Calculated properties

Within PBEsol, Zn2CuGaSe4 (Pmm2) is found to have a calculated energy band gap of 0.00 eV.

Within PBEsol, monoclinic Si$_5$C (P2/m) ((001) plane strained biaxially by -2.25%) is found to have an atomic volume of 15.8 Å3/atom.

orthorhombic ScSnH$_5$ (Immm) was studied in r²SCAN, where its ρ equals 3.088 g/cc, its avg. NN distance r$_{NN}$ equals 1.964 angstrom, its unit-cell edge length a equals 3.813 angstrom, its b lattice parameter equals 5.951 angstrom, its lattice parameter c equals 7.995 angstrom and its average distance from the H site to its first coordination shell equals 1.954 angstrom.

trigonal Ru$_7$RhNi$_2$ (P3m1) was studied in PET-OMat-S (machine-learned potential), where its atomic volume equals 13.3 Å3/atom.

Within PBEsol, rhombohedral Cd$_2$Zn$_5$S$_7$ (R3m) is found to have an electron effective mass of 0.16 m₀.

hexagonal ScAgSi (P$\bar{6}$2m) was studied in r²SCAN, where its atomic volume equals 17.7 Å3/atom.

ZrTi2Pt3Si3 (P3m1) was studied in PET-OMat-S+D3(BJ) (machine-learned potential), where its ΔH$_f$ equals -0.95 eV atom⁻¹.

Within LDA, triclinic Cu$_2$ZnCdGa$_2$S$_6$ (P1) (+2.4% biaxial strain parallel to (001), zero out-of-plane strain) is found to have a calculated minimum vertical band gap of 0.311 eV.

Within HSEsol, orthorhombic Ca$_2$Ga$_2$O$_5$ (Ima2) ([010] axis strained uniaxially by +2.4%) is found to have a strong-absorption onset (α = 10 μm⁻¹) of 5.412 eV, an optical reflectivity at a wavelength of 589 nm of 9.027 %, a real refractive index (589 nm) of 1.859, an extinction coefficient at 589 nm of 0.000, a real refractive index (193 nm) of 2.170 and an extinction coefficient at 193 nm of 0.278.

Within PBEsol, orthorhombic ordered In$_{0.875}$Al$_{0.125}$P (Amm2) is found to have an atomic volume of 24.7 Å3/atom.

AgIrS2 (P-3m1) was studied in evGW0@PBEsol, where its calculated minimum vertical band gap equals 1.009 eV.

Within HISS, triclinic C$_{18}$H$_4$F$_4$N$_4$S$_4$ (P$\bar{1}$) (remark: doubtful) is found to have an electron effective mass of 2.50 m₀.